When the (Hf_Si + Zr_Si) complex in low quartz (SiO2) (ground-state configuration in each charge state) is calculated with r²SCAN (remark: the pair may not be bound; not checked against measurements), the relaxation volume (charge 0) is 39.7 Å³, the slope of the formation energy with tensile biaxial strain in the (001) plane (charge 0) is -175 meV/%, the slope of the formation energy with tensile strain under uniaxial stress along [100] (charge 0, minimum over orientations) is -114 meV/% and the slope of the formation energy with tensile strain under uniaxial stress along [100] (charge 0, maximum over orientations) is -40 meV/%.
When an As DB with three Ga back bonds near the HfO2/(110) GaAs interface (1.2 Å into the GaAs from interface 2, the lower (110) face of GaAs against HfO2, total charge 0, reaction: As• + HF → As-F + H) is calculated with r²SCAN (remark: one path at one site in one model; the dangling bond's spin starts on another atom; the released atom ends up bonded, not free; an end point may not be fully relaxed; more than one step, with one saddle converged; the path dips below its start; the reactants have a lower arrangement; only H's modes are counted; not checked against measurements), the zero-point correction to the forward barrier (with hydrogen) is -0.170 eV, the zero-point correction to the forward barrier (with deuterium) is -0.121 eV, the zero-point correction to the reverse barrier (with hydrogen) is -0.089 eV, the zero-point correction to the reverse barrier (with deuterium) is -0.063 eV, the zero-point correction to the reaction energy (with hydrogen) is -0.082 eV and the zero-point correction to the reaction energy (with deuterium) is -0.058 eV.
When the F-43m AlSb host with germanium incorporated at 3.12% of the aluminum lattice positions (5.4×10²⁰ cm⁻³) (neutral dopant repeated periodically, cell clamped at the dopant-free r2SCAN+rVV10 lattice, SO coupling ignored) is calculated with r²SCAN (remark: not checked against measurements), the shift of the valence band edge on doping (aligned at the host's cores) is -0.017 eV, the spectral weight kept by the valence band edge is 100 %, the share of the valence band edge on Ge is 0.6 %, the spin splitting of the valence band edge (minority minus majority) is 0.003 eV, the shift of the conduction band edge on doping (aligned at the host's cores) is 0.010 eV and the spectral weight kept by the conduction band edge is 88 %.
When vanadium (V, which isn't a vacancy) on Si's site in Si2N2O in Cmc21 (charge 0, spin 1/2, about C1 symmetry, nucleus: Si with 1 O at 1.62 Å and 3 N at 1.71 to 1.73 Å, 3.07 Å from the atom with the most spin) is calculated with HSE06 (remark: the isotropic part lacks core polarization), the isotropic ²⁹Si hyperfine coupling a is -10.3 MHz and the axial ²⁹Si hyperfine coupling b (A∥ = a + 2b) is -0.72 MHz.
We ran HISS on a Ga vacancy near the interface of Al2SiO5 on GaN(0001) (0.8 Å into the GaN from interface 1, the Ga face, (0001), of GaN against Al2SiO5, at a site bonded to 3 N + 1 O, Fermi level at the VBM of GaN, against α-Ga) (remark: one site in one model; a broken-symmetry spin state; a hybrid's energy for a metal is a doubtful reference; not checked against measurements) and found that its formation energy (charge 0) is 7.47 eV.
We ran PBEsol ΔSCF on r2SCAN geometries on Os on C's site in C in Fd-3m (charge 0, atom: C with 3 C at 1.51 Å and 1 Os at 1.83 Å, 1.8 Å from the defect) (remark: such values missed their lab check; one k-point can split like atoms by about 0.3 eV) and found that its core-level C 1s binding-energy shift (relative to the perfect crystal) is -1.07 eV.
When the band of the Mo-O stretch of O bonded to Mo and Ti (mixed with the Ti-O stretch of O bonded to Mo and Ti; the lower in wavenumber of 2 such; one mode per cell) at the reacting site after the step MoO2Cl2 → MoO2Cl* + Cl* on pristine TiN(100) (supercell cross-section 1.2 nm²) is calculated with PBEsol (remark: the product may have lower forms), the mean length of the stretching bonds is 1.834 Å.
We ran G0W0@ωB97X-D3(BJ)//ωB97X-D3(BJ) on gaseous SbO2Cl (name: chlorodioxoantimony) (remark: not checked against measurements) and found that its binding energy of occupied level 2 (counted from the highest, with levels of like energy grouped) is 12.0 eV, its binding energy of occupied level 3 (counted from the highest, with levels of like energy grouped) is 12.8 eV, its binding energy of occupied level 4 (counted from the highest, with levels of like energy grouped) is 13.9 eV, its binding energy of occupied level 5 (counted from the highest, with levels of like energy grouped) is 14.0 eV, its binding energy of occupied level 6 (counted from the highest, with levels of like energy grouped) is 14.7 eV and its binding energy of occupied level 7 (counted from the highest, with levels of like energy grouped) is 18.1 eV.